| crystal | symmetry | case | method | formation energy [eV per atom] |
|---|---|---|---|---|
| HgCdTeS | No. 160 | - | r2SCAN+rVV10 | -0.39 |
| K2ZnSiO4 | No. 29 | - | HSE06 | -2.21 |
| RbYTe2 | P63/mmc | - | r2SCAN+rVV10 | -1.66 |
| Ni4GaGe | No. 63 | - | r2SCAN | -0.24 |
| CrMn2AlB4 | No. 47 | nonmagnetic calculation | r2SCAN | -0.31 |
| Ni16Sn15MoO48 | No. 1 | - | r2SCAN+U | -1.62 |
| ZrTiC2 | No. 166 | - | PBEsol | -0.85 |
| Ca2Ga3 | No. 43 | - | BEEF-vdW | -0.46 |
| SrTaSe3 | P63/mmc | - | r2SCAN+rVV10 | -1.37 |
| GeSb4Te6S | P-3m1 | - | HSE06+D3 | -0.14 |
| Nd6OsTe2 | No. 189 | - | r2SCAN+rVV10 | -0.81 |
| Zn8MoP8Se7S16 | Cm | - | r2SCAN+D4 | -0.40 |
| Fe3B4 | No. 71 | - | r2SCAN | -0.15 |
| TaMo5 | No. 65 | - | r2SCAN | -0.09 |
| Ag2ZnGeTe4 | I-4 | - | r2SCAN+rVV10 | -0.18 |
| Ba6Zn2O | No. 14 | - | r2SCAN+rVV10 | -0.68 |